Calculated properties

* Cu5 Fe1 Pt2 (#139): MACE-MPA-0 (machine-learned potential) (remark: not the ground state) elastic Debye temperature 304.9 K
* Li1 Lu1 S2 (#166): vdW-DF2 elastic Debye temperature 296.0 K
* Mg4 S1 Se2 Te1 (#25): LDA elastic Debye temperature 239.7 K
* As2 Ga3 In3 P4 (#25): PET-OMAD-S (machine-learned potential) elastic Debye temperature 301.8 K
* Li1 N1 O1 Si1 (#59): PBEsol elastic Debye temperature 1080 K
* Br1 Cd1 Cl1 O2 Sr2 (#107): PBEsol elastic Debye temperature 267.7 K
* Hf1 O8 Sn3 (#12): r²SCAN elastic Debye temperature 529.7 K
* Al1 Ga1 Sb2 (#115): r²SCAN elastic Debye temperature 282.2 K
* Ba3Sc2WO9 (P-3m1): PBEsol elastic Debye temperature 501.6 K
* Al4As3Sb (Pmm2): PET-OMAD-S (machine-learned potential) elastic Debye temperature 338.0 K
* ZrRh2Cu (P4/mmm): PBEsol elastic Debye temperature 404.2 K
* Pt2 Ru1 Zn1 (#119): PBEsol elastic Debye temperature 336.5 K